DFT results

Q: What does r2SCAN give for the (150) surface of Nb3SiC (space group Cmcm)?
A: The surface energy per unit area is 2.39 J m-2.

Q: What does r2SCAN give for a (10-17)-oriented intermetallic Ce2NiRh3 surface (space group R-3m)?
A: The surface energy per unit area is 1.55 J m-2.

Q: What does r2SCAN give for the (11-1) facet of lanthanum gallium nitride La2GaN3 (space group C2/c)?
A: The surface energy per unit area is 1.20 J m-2.

Task: estimate the r2SCAN+D4 result for the (20-21) surface of BiZr4Te3 (space group P-6m2).
Answer: surface energy per unit area 0.57 J m-2

Task: estimate the r2SCAN+U result for the (010) facet of barium neodymium nickel oxide BaNd2NiO5 (space group Immm).
Answer: surface energy per unit area 0.88 J m-2

Task: estimate the r2SCAN result for a (101)-oriented intermetallic Mg2Ag5Ga3 surface (space group C2/c).
Answer: surface energy per unit area 0.85 J m-2

Task: estimate the r2SCAN+rVV10 result for a (100)-oriented Zr4GeTe5 surface (space group C2/m).
Answer: surface energy per unit area 0.19 J m-2

Q: What does r2SCAN+rVV10 give for the (110) facet of barium tin telluride Ba2SnTe3 (space group C2/c)?
A: The surface energy per unit area is 0.35 J m-2.

Task: estimate the r2SCAN result for a (110)-oriented intermetallic TiIr7 surface (space group Fm-3m).
Answer: surface energy per unit area 3.03 J m-2

Q: What does r2SCAN give for the (110) surface of Lu2MoO6 (space group C2/c)?
A: The surface energy per unit area is 0.86 J m-2.

Q: What does r2SCAN+rVV10 give for the (211) facet of magnesium mercury tungsten sulfide Mg3Hg12WS16 (space group I-43m) (remark: perhaps lowered by a distortion)?
A: The surface energy per unit area is 0.33 J m-2.

Q: What does r2SCAN+rVV10 give for a (210)-oriented Ca4Sb2Te surface (space group Fd-3m)?
A: The surface energy per unit area is 0.65 J m-2.

Q: What does r2SCAN+rVV10 give for a (110)-oriented Cs5P2I surface (space group I4/mcm) (remark: perhaps lowered by a distortion)?
A: The surface energy per unit area is 0.27 J m-2.

Q: What does r2SCAN+rVV10 give for a (001)-oriented Ag2HgSnSe3S surface (space group Cm)?
A: The surface energy per unit area is 0.34 J m-2.

Q: What does r2SCAN+rVV10 give for a (114)-oriented AgCuHgGeTe4 surface (space group I-4)?
A: The surface energy per unit area is 0.46 J m-2.

Task: estimate the r2SCAN+rVV10 result for a (11-1)-oriented CuC6O4N6H4 surface (space group P21/c).
Answer: surface energy per unit area 0.36 J m-2

Q: What does r2SCAN give for a (331)-oriented L21 Ni2TiGa surface (NM calculation)?
A: The surface energy per unit area is 2.07 J m-2.

Q: What does r2SCAN+rVV10 give for the (100) surface of MgGa2SnAs4 (space group I-4)?
A: The surface energy per unit area is 0.89 J m-2.

Task: estimate the r2SCAN result for a (031)-oriented intermetallic Ti3Nb13 surface (space group Amm2).
Answer: surface energy per unit area 2.26 J m-2

Q: What does PBEsol give for a (110)-oriented Ga2AsSe surface (space group P4/mmm)?
A: The surface energy per unit area is 0.34 J m-2.

Q: What does r2SCAN give for the (221) facet of zirconium rhodium boride ZrRh3B (space group Pm-3m)?
A: The surface energy per unit area is 2.35 J m-2.

Q: What does r2SCAN give for a (013)-oriented intermetallic MoPt2 surface (space group Immm)?
A: The surface energy per unit area is 2.42 J m-2.

Q: What does r2SCAN give for a (114)-oriented intermetallic YPd5Ga2 surface (space group I4/mmm)?
A: The surface energy per unit area is 1.38 J m-2.

Task: estimate the r2SCAN result for a (10-12)-oriented intermetallic Li2Ni3Zn4 surface (space group P-3m1) (NM calculation).
Answer: surface energy per unit area 1.35 J m-2

Task: estimate the r2SCAN+rVV10 result for the (010) facet of yttrium indium nitride Y7In3N2 (space group Cmmm).
Answer: surface energy per unit area 0.82 J m-2

Q: What does r2SCAN give for a (10-14)-oriented intermetallic Zr2Co17 surface (space group R-3m)?
A: The surface energy per unit area is 2.47 J m-2.

Task: estimate the r2SCAN result for the (115) surface of Cu15CdGa4 (space group P4/mmm).
Answer: surface energy per unit area 1.23 J m-2

Task: estimate the r2SCAN result for the (131) surface of Na3Au2Sn (space group Fmm2).
Answer: surface energy per unit area 0.37 J m-2

Q: What does r2SCAN give for the (11-20) surface of CaCu5-type SrCu5 (space group P6/mmm)?
A: The surface energy per unit area is 1.16 J m-2.

Q: What does r2SCAN give for the (001) facet of iron germanide Fe6Ge5 (space group C2/m)?
A: The surface energy per unit area is 1.29 J m-2.

Q: What does r2SCAN give for the (10-14) surface of CaSc17B36 (space group R-3m)?
A: The surface energy per unit area is 2.95 J m-2.

Q: What does r2SCAN+rVV10 give for a (11-26)-oriented CdGa4As4S surface (space group R3m) (remark: may be polar)?
A: The surface energy per unit area is 1.03 J m-2.